Computed values

r²SCAN on PBEsol geometries predicts that non-crystalline Ir₆₅C₃₅ (rapidly cooled from the liquid state) (remark: some light atoms bonded to each other; a learned potential made the glass) has an approximate iridium share of the summed partial densities of states at the Fermi energy of 95 % and an approximate carbon share of the summed partial densities of states at the Fermi energy of 5 %. r²SCAN on PBEsol geometries gives O atoms randomly occupying interstitial sites in orthorhombic dinickel silicide (space group Pnma) (6.2 for every 100 atomic sites of the perfect crystal) an estimated relative weight of Si states in the Fermi-level PDOS of 6 %, an estimated relative weight of Ni states in the Fermi-level PDOS of 92 % and an estimated relative weight of O states in the Fermi-level PDOS of 2 %. r²SCAN on PBEsol geometries gives randomly placed interstitial O atoms in NiSi2 (space group Fm-3m) (12.1 per 100 lattice sites) (remark: many defects may have changed form on relaxing; not fully relaxed) an estimated relative weight of Ni states in the Fermi-level PDOS of 65 %, an estimated relative weight of Si states in the Fermi-level PDOS of 31 % and an estimated relative weight of O states in the Fermi-level PDOS of 4 %. r²SCAN on PBEsol geometries gives randomly placed Si vacancies in TiSi2 (space group Fddd) (2.9 per 100 lattice sites, or 4% of the Si sites) an estimated relative weight of Ti states in the Fermi-level PDOS of 83 % and an estimated relative weight of Si states in the Fermi-level PDOS of 17 %. r²SCAN on PBEsol geometries gives randomly placed interstitial N atoms in MoSi2 (space group I4/mmm) (3.2 per 100 lattice sites) an estimated relative weight of Mo states in the Fermi-level PDOS of 87 %, an estimated relative weight of Si states in the Fermi-level PDOS of 11 % and an estimated relative weight of N states in the Fermi-level PDOS of 2 %. r²SCAN on PBEsol geometries predicts that O atoms randomly occupying interstitial sites in trigonal Al₃Ni₂ (space group P-3m1) (concentration of 3.0 per 100 lattice sites, initially placed at the site identified by a DFT search) (remark: the interstitials may not be on their most stable site; many interstitials left their starting site) has an estimated relative weight of Al states in the Fermi-level PDOS of 16 %, an estimated relative weight of Ni states in the Fermi-level PDOS of 83 % and an estimated relative weight of O states in the Fermi-level PDOS of 2 %. r²SCAN on PBEsol geometries gives H atoms randomly occupying interstitial sites in cubic cobalt disilicide (space group Fm-3m) (2.9 for every 100 atomic sites of the perfect crystal) an estimated relative weight of Co states in the Fermi-level PDOS of 78 %, an estimated relative weight of Si states in the Fermi-level PDOS of 22 % and an estimated relative weight of H states in the Fermi-level PDOS of 0.0 %. r²SCAN on PBEsol geometries gives titanium atoms randomly occupying silicon lattice sites in orthorhombic titanium monosilicide (space group Pnma) (3.1 defects per 100 lattice sites, i.e. 6% of the Si sublattice) (remark: run without spin, though such a defect may be magnetic) an estimated relative weight of Ti states in the Fermi-level PDOS of 96 % and an estimated relative weight of Si states in the Fermi-level PDOS of 4 %. r²SCAN on PBEsol geometries predicts that N atoms randomly occupying interstitial sites in cubic cobalt monosilicide (space group P2₁3) (6.2 for every 100 atomic sites of the perfect crystal) (remark: run without spin, though such a defect may be magnetic) has an estimated relative weight of Co states in the Fermi-level PDOS of 93 %, an estimated relative weight of Si states in the Fermi-level PDOS of 5 % and an estimated relative weight of N states in the Fermi-level PDOS of 2 %. r²SCAN on PBEsol geometries gives amorphous W65O35 (melt-quenched) (remark: its elements have begun to separate, so it may depend on the cell's size; not fully relaxed; a learned potential made the glass) an approximate tungsten share of the summed partial densities of states at the Fermi energy of 93 % and an approximate oxygen share of the summed partial densities of states at the Fermi energy of 7 %. r²SCAN on PBEsol geometries predicts that non-crystalline Rh₆₅Al₃₅ (rapidly cooled from the liquid state) (remark: a learned potential made the glass) has an approximate rhodium share of the summed partial densities of states at the Fermi energy of 99 % and an approximate aluminum share of the summed partial densities of states at the Fermi energy of 1 %. r²SCAN on PBEsol geometries gives aluminum atoms randomly occupying molybdenum lattice sites in tetragonal dimolybdenum nitride (space group I4₁/amd) (12.0 defects per 100 lattice sites, i.e. 18% of the Mo sublattice) (remark: the perfect host distorts too; even the perfect host changes shape in PBEsol, so it may not keep this structure) an estimated relative weight of Mo states in the Fermi-level PDOS of 93 %, an estimated relative weight of N states in the Fermi-level PDOS of 7 % and an estimated relative weight of Al states in the Fermi-level PDOS of 1 %. r²SCAN on PBEsol geometries predicts that randomly placed Hf atoms on Si sites in Hf2Si (space group I4/mcm) (6.2 per 100 lattice sites, or 19% of the Si sites) has an estimated relative weight of Hf states in the Fermi-level PDOS of 98 % and an estimated relative weight of Si states in the Fermi-level PDOS of 2 %. r²SCAN on PBEsol geometries gives oxygen atoms randomly occupying nitrogen lattice sites in tetragonal ditungsten nitride (space group I4₁/amd) (12.0 defects per 100 lattice sites, i.e. 36% of the N sublattice) an estimated relative weight of W states in the Fermi-level PDOS of 95 %, an estimated relative weight of N states in the Fermi-level PDOS of 3 % and an estimated relative weight of O states in the Fermi-level PDOS of 2 %. r²SCAN on PBEsol geometries gives aluminum atoms randomly occupying nickel lattice sites in cubic nickel monoaluminide (space group Pm-3m) (11.8 defects per 100 lattice sites, i.e. 24% of the Ni sublattice) (remark: a cell changed shape, which a film might not allow) an estimated relative weight of Ni states in the Fermi-level PDOS of 82 % and an estimated relative weight of Al states in the Fermi-level PDOS of 18 %. r²SCAN on PBEsol geometries predicts that non-crystalline Ta₄₈Si₁₂N₄₀ (rapidly cooled from the liquid state) (remark: a learned potential made the glass) has an approximate tantalum share of the summed partial densities of states at the Fermi energy of 87 %, an approximate silicon share of the summed partial densities of states at the Fermi energy of 3 % and an approximate nitrogen share of the summed partial densities of states at the Fermi energy of 10 %. r²SCAN on PBEsol geometries predicts that randomly placed interstitial O atoms in PtSi (space group Pnma) (12.0 per 100 lattice sites) (remark: the perfect host distorts too; the lattice partly rebuilt itself on relaxing; a cell changed shape, which a film might not allow; not fully relaxed) has an estimated relative weight of Si states in the Fermi-level PDOS of 20 %, an estimated relative weight of Pt states in the Fermi-level PDOS of 75 % and an estimated relative weight of O states in the Fermi-level PDOS of 4 %. r²SCAN on PBEsol geometries predicts that phosphorus atoms randomly occupying titanium lattice sites in hexagonal titanium (space group P6₃/mmc) (3.1 for every 100 atomic sites of the perfect crystal) has an estimated relative weight of Ti states in the Fermi-level PDOS of 100 % and an estimated relative weight of P states in the Fermi-level PDOS of 0.0 %. r²SCAN on PBEsol geometries gives non-crystalline Ru₄₅Ta₃₀C₂₅ (rapidly cooled from the liquid state) (remark: a learned potential made the glass) an approximate ruthenium share of the summed partial densities of states at the Fermi energy of 69 %, an approximate tantalum share of the summed partial densities of states at the Fermi energy of 27 % and an approximate carbon share of the summed partial densities of states at the Fermi energy of 4 %. r²SCAN on PBEsol geometries predicts that amorphous Ta54Al36C10 (melt-quenched) (remark: a learned potential made the glass) has an approximate tantalum share of the summed partial densities of states at the Fermi energy of 94 %, an approximate aluminum share of the summed partial densities of states at the Fermi energy of 5 % and an approximate carbon share of the summed partial densities of states at the Fermi energy of 2 %. r²SCAN on PBEsol geometries predicts that calcium atoms randomly occupying silicon lattice sites in rhombohedral calcium disilicide (space group R-3m) (6.1 defects per 100 lattice sites, i.e. 9% of the Si sublattice) (remark: the lattice partly rebuilt itself on relaxing; a cell changed shape, which a film might not allow) has an estimated relative weight of Ca states in the Fermi-level PDOS of 51 % and an estimated relative weight of Si states in the Fermi-level PDOS of 49 %. r²SCAN on PBEsol geometries predicts that non-crystalline W₅Si₃ (rapidly cooled from the liquid state) (remark: a learned potential made the glass) has an approximate tungsten share of the summed partial densities of states at the Fermi energy of 95 % and an approximate silicon share of the summed partial densities of states at the Fermi energy of 5 %. r²SCAN on PBEsol geometries predicts that randomly placed Os vacancies in Os2Al3 (space group I4/mmm) (6.0 per 100 lattice sites, or 15% of the Os sites) has an estimated relative weight of Al states in the Fermi-level PDOS of 12 % and an estimated relative weight of Os states in the Fermi-level PDOS of 88 %. r²SCAN on PBEsol geometries predicts that chemical (antisite) disorder in hexagonal trititanium aluminide (space group P6₃/mmc) (chemical long-range order 0.75 on a scale from 0 for random to 1 for ordered) has an estimated relative weight of Ti states in the Fermi-level PDOS of 99 % and an estimated relative weight of Al states in the Fermi-level PDOS of 1 %.